harmonic transition-state theory on optB88-vdW//rev-vdW-DF2 run on the reaction cyclo[C(C(CH2)(CH3))CHCHC(CH3)CHCH]* → cyclo[C(C(CH)(CH3))CHCHC(CH3)CHCH]* + H* on Ru(0001) (remark: the same calculation in rev-vdW-DF2 missed its lab check on barriers) finished: log10 kf(200 °C) in s⁻¹ = 9.0, log10 kf(300 °C) in s⁻¹ = 9.7, log10 kf(400 °C) in s⁻¹ = 10.3, log10 of the reverse reaction rate per site in s⁻¹ at unit coverages and 300 °C = 7.4, log10 of the reactive sticking coefficient at 300 °C = 0.0
harmonic transition-state theory on RPBE//rev-vdW-DF2 run on the reaction CH2CHCH2* → CH2CCH2* + H* on Mo(321) finished: log10 kf(200 °C) in s⁻¹ = 1.2, log10 kf(300 °C) in s⁻¹ = 3.2, log10 kf(400 °C) in s⁻¹ = 4.7, log10 of the reverse reaction rate per site in s⁻¹ at unit coverages and 300 °C = 4.1